Simulation summary

unsupported MgO(110) film (NaCl structure, Fm-3m, 10 cation layers), lattice relaxed parallel to the surface, original as-cut areas, both faces bare; one-shot HSE06 on r²SCAN+rVV10 orbitals and geometries (remark: not checked against measurements); surface energy (mean of both faces): 2.23 J/m²; energy relative to the bulk rock salt (Fm-3m) phase: 344.9 meV per cation